{"formula": "bare Ru(0001)", "case": "reaction Ru(tmm)(CO)3 → Ru(tmm)(CO)2* + CO* (Ru(tmm)(CO)3 = tricarbonyl(trimethylenemethane)ruthenium) at a full inhibitor layer of CF3COOH (bound by CF3COOH → C2O2F3* + ½ H2; 6.3 per nm²), 1.57 nm² cell, gas at 10 Pa", "xc": "transition-state theory on rev-vdW-DF2//r2SCAN+rVV10", "remark": "not checked against measurements; a structure isn't fully relaxed; a surface atom is drawn up, over an unknown barrier; from a constrained structure, not a true saddle; its electronic state is in doubt; other bonds change too; the inhibitors move aside, over an unknown barrier; the top may be a constrained point on the way into the layer; with estimated vibrations", "log10 of the rate constant from the adsorbed state in s⁻¹ at 250 °C": -46.5}
{"formula": "α-cristobalite SiO2(101) slab with single (Q3) silanols at a coverage of 4.9 nm⁻²", "case": "N atom (in C12H31MoN4; bonded to H, C and Mo; accepting an H bond from O) of the adsorbed product of the step O-H* + Mo(NtBu)2(NMe2)2 → O-Mo(NtBu)(NHtBu)(NMe2)2*, surface coverage 0.61 nm⁻²", "xc": "HSE06 ΔSCF on r2SCAN+rVV10 geometries", "remark": "its lab check passed, but had no case like this; the product may have lower forms", "N 1s core-level binding energy (CLBE, from the surface's pre-adsorption vacuum level, aligned to one measured peak) [eV]": 403.11}
{"formula": "diamond cubic silicon", "case": "fluorine-gold pair (F_i–Au_Si), N↑ − N↓ equivalent to 1 μB at q = +1 and 2 μB at q = 0", "xc": "HSE", "remark": "it has rearranged away from the named sites; the spin is unsure; such values missed their lab check", "relaxation energy in charge state +1, from the equilibrium geometry of charge state 0 [eV]": 0.10, "electron–phonon coupling strength (Huang–Rhys factor) in charge state +1, from the geometry of charge state 0": 7.8, "effective phonon energy at charge +1, +1/0 configuration coordinate [meV]": 13, "relaxation energy in charge state 0, from the equilibrium geometry of charge state +1 [eV]": 0.10, "electron–phonon coupling strength (Huang–Rhys factor) in charge state 0, from the geometry of charge state +1": 7.7, "effective phonon energy at charge 0, +1/0 configuration coordinate [meV]": 13}
{"formula": "monoclinic HfO2(010) between W(110) electrodes", "case": "model's only O atom bonded to three Hf and two W in the monoclinic HfO2(010) in a stack", "xc": "PBEsol on r2SCAN geometries", "remark": "atoms' shifts narrowly missed their lab check; one small model of the interface; the shift's zero is unsure by a few tenths of an eV", "initial-state O 1s binding-energy shift (relative to the mean line 3 to 5.5 Å from the metal in the monoclinic HfO2(010)) [eV]": 0.87}
{"formula": "CoSi", "sg": "P213", "case": "C migration by the interstitial mechanism", "xc": "r2SCAN + harmonic transition-state theory", "remark": "not checked against measurements; most of the impurity would be trapped at vacancies, so a measured diffusivity would be lower", "common logarithm of the diffusion constant in m² s⁻¹ at 100 °C": -14.9, "common logarithm of the diffusion constant in m² s⁻¹ at 400 °C": -11.2, "common logarithm of the diffusion constant in m² s⁻¹ at 800 °C": -9.5, "Arrhenius activation energy Ea of diffusion at 400 °C [eV]": 0.61, "log₁₀[D₀/(m² s⁻¹)] at 400 °C": -6.6}
{"formula": "low-density a-InGaZnO4 (ρ = 5.53 g/cm³)", "case": "H atom (of a hydroxyl; nearest O at 0.967 and 2.50 Å; its O has Zn at 2.05 Å (which has 4 O), In at 2.12 Å (5 O)) at interstitial H (charge +1; as a hydroxyl; nearest metals In at 2.5 Å, Zn at 2.6 Å, Zn at 2.8 Å, Ga at 2.9 Å and Zn at 3.2 Å)", "xc": "LAK on r2SCAN geometries", "remark": "such values missed their lab check, which had only other elements; a learned potential made the glass", "²H quadrupole coupling constant C_Q [MHz]": 0.304, "asymmetry parameter of the nuclear quadrupole interaction": 0.04}
{"formula": "clean Mo(110) surface", "case": "inhibitor layer of methoxytrimethylsilane (bound by SiMe3(OMe) → SiC4H11O* + ½ H2), 1.54 nm² supercell", "xc": "r2SCAN+rVV10", "remark": "this method missed its lab check on layers' densities and losses", "mean reaction energy of the molecules added between 0 and 0.7 per nm² [eV]": -1.28, "mean reaction energy of the molecules added between 0.7 and 1.3 per nm² [eV]": -1.02, "mean reaction energy of the molecules added between 1.3 and 2 per nm² [eV]": -1.37, "mean reaction energy of the molecules added between 2 and 2.6 per nm² [eV]": -1.10, "mean reaction energy of the molecules added between 2.6 and 3.3 per nm² [eV]": 0.62}
{"formula": "HfCl4/TiN(100) adsorption system with a bare substrate", "case": "adsorbed without dissociation, 0.86/nm²", "xc": "r2SCAN+rVV10", "deformation energy of the substrate [eV]": 0.76, "energy cost of distorting the adsorbate from its free geometry to its adsorbed geometry [eV]": 2.70, "interaction energy between the deformed adsorbate and the deformed surface [eV]": -7.14, "nonlocal vdW term of the adsorption energy [eV]": -0.72, "ΔE_ZPE on adsorption [eV]": 0.03, "highest harmonic vibrational frequency of the adsorbate [cm⁻¹]": 322}